{"compound": "H-covered Si(100)-p(2×1) with all dimers doubly occupied (one H per dimer Si)", "system": "C atom (in C10H24MoN3; bonded to 3 H and N; one of 2 alike) of the adsorbed product of the step Si-H* + Mo(NtBu)2(NMe2)2 → Si-Mo(NtBu)2(NMe2)* + HNMe2, coverage 0.85 per nm²", "method": "PBEsol ΔSCF on r2SCAN+rVV10 geometries", "remark": "its lab check passed, but had no case like this; the product may have lower forms", "C 1s binding energy (referenced to the vacuum level of the adsorbate-free surface, calibrated to one measured line) [eV]": 290.60}
{"compound": "adsorbed CCHCCHCO on Ru(0001)", "method": "optB88-vdW//rev-vdW-DF2", "remark": "the same calculation in rev-vdW-DF2 missed its lab check", "ΔE_form with CH4, H2O and H2 gases as the energy reference [eV]": 4.95}
{"compound": "Si dangling bond with two Si and one O back bonds near the Si(001)/SiO2 interface", "system": "1.2 Å into the Si from interface 1, total charge 0, reaction: Si• + NH3 → Si-NH2 + H", "method": "HSE06", "remark": "one path at one site in one model; the released atom ends up bonded, not free; an end point may not be fully relaxed; more than one step, with one saddle converged; the path dips below its end; not checked against measurements", "back-reaction barrier, Eb,rev [eV]": 0.59}
{"compound": "clean Co(0001) surface", "system": "surface Co atom (bonded to 9 Co, and to Cl of the adsorbate; 0.1 Å above the adsorbate-free surface's top heavy atom; one of 3 alike) beside reacted HCl (split into Cl (on Co) and H (on Co)), coverage 1.19 per nm²", "method": "r2SCAN ΔSCF on r2SCAN+rVV10 geometries", "remark": "other products may be lower; about the mean of a spin-split line", "EB(Co 2p3/2) − EB(substrate Co 2p3/2) [eV]": -0.14, "initial-state Co 2p3/2 chemical shift referenced to the substrate signal [eV]": -0.17, "final-state relaxation term in BE(Co 2p3/2) − BE(substrate Co 2p3/2) [eV]": 0.03}